Simulation summary

Q: What does HSE06 (relaxed in HSE06) give for substitutional F at the O site in amorphous InGaZnO₄ quenched at 3 K/ps (EF at the CBM, chemical potentials referenced to ½F₂ and ½O₂) (remark: a learned potential made the glass; not checked against measurements; some sites trap no further electrons; some of its traps are shallow in r2SCAN, and may ionise in a larger cell)?
A: The standard deviation over sites of the formation energy (charge -1) is 0.58 eV.